Computed values

* MgZr2SnO6 (Ibca): r²SCAN+rVV10 ΔEf -2.94 eV/atom
* GeSe2S (Pna21): r²SCAN ΔEf -0.24 eV/atom
* V6C5 (P-1), nonmagnetic calculation: r²SCAN ΔEf -0.62 eV/atom
* CaAlO2 (Pbam): r²SCAN ΔEf -2.88 eV/atom
* W19MoSi4 (P4mm): r²SCAN ΔEf -0.09 eV/atom
* ZrTiW2Mo2O14 (P-1), no spin: r²SCAN+rVV10 ΔEf -2.62 eV/atom
* CuGa2RhS5 (P1): r²SCAN+rVV10 ΔEf -0.73 eV/atom
* sodium trivanadate (P21/m): r²SCAN+rVV10 ΔEf -2.55 eV/atom
* Li4O (P4/nmm): r²SCAN ΔEf -1.17 eV/atom
* Nb4B (P42/mnm): r²SCAN ΔEf -0.30 eV/atom
* ZrN2O5 (P-1): r²SCAN+rVV10 ΔEf -1.51 eV/atom
* antimony tritelluride (P-3m1): vdW-DF3-opt2 ΔEf -0.10 eV/atom [experiment: Sb2Te3 (trigonal, R-3m): formation enthalpy -57 kJ/mol, or -0.118 eV/atom]
* RuNb2O5 (P-1): r²SCAN ΔEf -2.46 eV/atom
* Mn2CoSi3 (P212121): r²SCAN ΔEf -0.35 eV/atom
* CoNi2Ge2 (P21/m): r²SCAN ΔEf -0.19 eV/atom
* W4CrFePtCu (P-1): r²SCAN ΔEf -0.03 eV/atom